- cubic barium iridium platinum selenide Ba2IrPtSe6 (Fm-3m, No. 225): BLYP (remark: doubtful) density of states within about 0.2 eV of the Fermi energy 1.380 states/eV per atom
- orthorhombic intermetallic TaV2 (Cmmm, No. 65), ε_[100] = -0.8%, uniaxial: PBEsol+DMFT computed E_g 0.0 eV [observed: unstrained TaV2 (C-15, Fd-3m): band gap 0 eV (a metal, no gap)]
- orthorhombic intermetallic Nb4Mn3Fe (Pmmm, No. 47): PET-OMat-S (machine-learned potential) lowest zone-centre optic mode frequency (negative when imaginary) 100.8 cm^-1
- monoclinic intermetallic Ni4AgSn (C2/m, No. 12): SevenNet-0 (machine-learned potential) bulk modulus B_0 137 GPa
- tetragonal scandium silver oxide ScAg2O4 (I4_1/a, No. 88), (001)-plane biaxial strain: -2%: PET-OMat-S (machine-learned potential) energy relative to the unstrained structure 7.402 meV per atom, average of the two in-plane principal stresses (tension taken as positive) -5.110 GPa
- NiPd3InSn (P3m1): r2SCAN density of states within about 0.2 eV of the Fermi energy 0.461 states/eV per atom
- BaLuP2O8 (P-3m1), -2% biaxial strain in the (0001) plane: HSE06 computed E_g 0.0 eV
- orthorhombic indium(II) sulfide (Pnnm, No. 58): TASK (remark: doubtful) imaginary part of the refractive index at 589 nm 0.000
- tetragonal intermetallic Fe4Pt4Ni (I4/mmm, No. 139), pressure: 8 GPa: PET-OMat-S (machine-learned potential) atomic volume 12 Å³ per atom
- hexagonal intermetallic Ti2Rh2GaAl (P-6m2, No. 187): LAK density of states within about 0.2 eV of the Fermi energy 0.592 states/eV per atom
- tetragonal bismuth orthoniobate (I4_1/a, No. 88): PBEsol (remark: doubtful: two programs disagree under PBEsol) formation energy -2.2 eV per atom
- UCaO4 (R-3m): revTPSS computed lowest direct band-gap energy E_dir 2.489 eV
- monoclinic C8H7SbO2 (P2_1, No. 4): r²SCAN+D3(BJ) atomic volume 12 Å³ per atom
- monoclinic ferric niobate (P2/c, No. 13), (001)-plane biaxial strain: -1%: LDA+U largest atomic spin magnetic moment 4.199 Bohr magnetons
- tetragonal copper bismuth manganese selenide Cu2BiMnSe4 (I-42m, No. 121): LDA (remark: doubtful: it includes the strain energy of another functional's geometry) formation energy 0.0 eV per atom
- monoclinic intermetallic MoPtCo (P2_1/m, No. 11): PBEsol longitudinal wave velocity of the polycrystalline aggregate 5.560 km/s, transverse sound velocity v_t of the polycrystalline aggregate 2.919 km/s, Debye temperature Θ_D from the average sound velocity 409.6 K